Calculated properties

In5Sn (R32) / DFT (PBEsol) / formation energy from the elements: 0.01 eV per atom
6H-SiC, P63mc starting geometry / MEAM (force field) / ΔE (vs. P3m1 phase): -0.70 meV/atom
tungsten selenide WSe₃ (P4/ncc, tetragonal) / HSE06@PBE / calculated band gap: 0.82 eV
ZrGeSi₄N₈ (Pm, monoclinic) / PET-OMat-S (machine-learned potential) (remark: without LO-TO splitting) / highest-frequency Γ mode without LO–TO splitting: 1037 cm^-1
CoNiSi (P3m1), on the lattice of PtNiSi / DFT (PBE) / magnetic moment per atom: 0.22 μ_B/atom
hexagonal Rb3Sb (P63/mmc), -3% uniaxial strain along [1-100] / MACE-MPA-0 (machine-learned potential) (remark: without LO-TO splitting) / highest-frequency Γ mode without LO–TO splitting: 90 cm^-1
ordered AgPTe₁.₅S₁.₅ (Cm, monoclinic) / PET-OMat-S+D3(BJ) (machine-learned potential) / formation energy from the elements: -0.05 eV per atom
aluminum tantalum oxide AlTaO₄ (P4̄m2, tetragonal), using the ScTaO₄ cell parameters / GW (G0W0 from PBEsol) / calculated lowest direct bandgap: 4.256 eV